formula & space group & system & theory & remark & result \\
\hline
monoclinic Ca$_{3}$ZrSi$_{2}$O$_{9}$ & P2$_{1}$/c & Ca$_\text{Zr}$ & r2SCAN with HSE06 band edges & - & unpaired electrons (charge +1) 1; unpaired electrons (charge 0) 0.00; unpaired electrons (charge -1) 1; unpaired electrons (charge -2) 0.00 \\
rhombohedral ordered Ga$_{0.8}$Al$_{0.2}$Sb & R3m & Mg$_\text{Ga}$, Wyckoff site 3a, x = 0, y = 0, z = 0.2 & HSE06 & - & transition level above valence band (0/-1) 0.02 eV; transition level below conduction band (0/-1) 0.94 eV \\
BiSbAs & C2/m & - & r2SCAN+rVV10 & - & exfoliation energy 24.3 meV/Å²; exfoliation energy 187 meV/atom; exfoliation energy without relaxing the layer 33.7 meV/Å²; layer ionisation energy 4.82 eV \\
trigonal YbMg$_{2}$Bi$_{2}$(0001) surface & P$\bar{3}$m1 & Mg-terminated, with Bi beneath & r2SCAN+rVV10 & - & tensile surface stress averaged over directions 0.2 N/m \\
RbNaO & P4/nmm & (101) surface, ending in Rb over Na & r²SCAN & - & calculated gap at face 1.31 eV \\
garnet-type Ca$_{3}$Zn$_{3}$Te$_{2}$O$_{12}$ & - & Li$_\text{Ca}$ & r2SCAN with HSE06 band edges & further charges may be stable & unpaired electrons (charge 0) 1; unpaired electrons (charge -1) 0.00 \\
Rb2Li14Pb3O14 & Immm & Rb on Li's site, site 16o at 0.23 0.34 0.13 & r2SCAN with HSE06 band edges & - & emission width at 300 K (electron capture at charge +1) 0.64 eV \\
KPrS2 & R-3m & (10-14) surface, ending in S over KPr & r2SCAN+rVV10 & - & surface energy 0.53 J/m2 \\